compound & case & functional & remark & ¹⁷O C_Q [MHz] & EFG asymmetry parameter η \\
\hline
low-density non-crystalline InGaZnO$_4$ (mass density 4.75 g/cm³) & O atom (bonded to 1 In, 1 Ga and 1 Zn; 2.96 Å from the defect) at an O vacancy holding one H (charge +1; as H on metal; the missing O was bonded to 2 In, 1 Ga and 1 Zn; nearest metals Zn at 2.1 Å, Ga at 2.2 Å, In at 2.6 Å, In at 2.7 Å and Ga at 3.3 Å) & r²SCAN & such values missed their lab check; a learned potential made the glass & 4.56 & 0.83 \\